First-principles data

## Rb₄B₉S₉ (P-1, No. 2)
r²SCAN results
static dielectric constant: 6.9